First-principles data

Task: estimate the r2SCAN+rVV10 result for the etch step (*Ge)2(*GeH)GeBr + HBr(g) → (*Ge)2GeBr2 + *GeH2 (HBr breaking the Ge-Ge dimer bond) on hydrogen-passivated Ge(100)-2×1 surface with one hydrogen atom on each dimer atom (1.28 nm² cell).
Answer: new Ge-Br bond length in the product 2.38 Å and new Ge-H bond length in the product 1.55 Å